Calculated properties

| Crystal | Space group | Case | Theory | Remark | Result |
|---|---|---|---|---|---|
| monoclinic HfO2 | P21/c | vacancy of Hf next to interstitial H, charge -3, C1 symmetry, local vibrational mode: the 2nd highest of 2, a bend or wag of H across its bond to O | r2SCAN | - | harmonic wavenumber 1014 cm^-1; harmonic vibrational frequency with ¹⁸O substituted for ¹⁶O at an O site 0.99 Å from the defect H atom 1011 cm^-1 |
| β-Si3N4 | - | C substituting for Si complexed with the Si vacancy, charge -4, C1 symmetry, local vibrational mode: the highest of 2 found about its light atoms, mainly a stretch of N-C | RPBE at r²SCAN's lattice | the structure may be metastable in r2SCAN; further local modes may be missing | harmonic wavenumber 1677 cm^-1 |